compound  case  method  remark  result
Si(100)-2×1:H, with a single H on every dimer atom  reaction MoO2Br2 → MoO2Br* + Br* (opening one of the surface's Si-Si bonds), surface cell area 1.18 nm²  HSE06-D3(BJ)//r2SCAN+rVV10  r2SCAN+rVV10 missed its lab check on barriers; a lower path may exist  activation barrier (from the adsorbed state) 1.78 eV; transition-state energy (relative to the separated reactants) 1.07 eV
β-Si3N4(10-10) with 4.5 NH2 and 4.5 NH per nm²  etch step (*N)3Si(NH2) + HF(g) → (*N)3SiF + NH3(g) (HF replacing NH2), 1.32 nm² cell  HSE06-D3(BJ)//r2SCAN+rVV10 with a ωB97M-V cluster correction  r2SCAN+rVV10 missed its lab check on barriers; a higher saddle may lie on the way; the saddle covers only a later part of the step  activation barrier (from the adsorbed state) 1.02 eV; transition-state energy (relative to the separated reactants) 0.26 eV
methylated amorphous SiO$_2$ with 2.8 Si-CH$_3$/nm² and 1.4 OH/nm² (model of SiOCH)  reaction Mo(C6H6)2 → Mo(C6H6)* + C6H6, surface cell area 1.45 nm²  ωB97M-V//r2SCAN+rVV10  r2SCAN+rVV10 missed its lab check on barriers; a lower path may exist; from a constrained structure, not a true saddle; one patch of a glass that a learned potential made; the slab may have a lower form  activation barrier (from the adsorbed state) 1.58 eV
bare Cu(111) surface  reaction SiPh(OMe)3 → SiPh(OMe)2* + OMe* (SiPh(OMe)3 = trimethoxy(phenyl)silane), surface cell area 1.48 nm²  RPBE//r2SCAN+rVV10  r2SCAN+rVV10 missed its lab check on barriers  activation barrier (from the adsorbed state) 1.28 eV; transition-state energy (relative to the separated reactants) 3.02 eV